## Al7MgP8 (space group Fmm2), closely spaced dopants
DFT-PBEsol results
minimum distance between the two magnesium atoms: 3.785 Å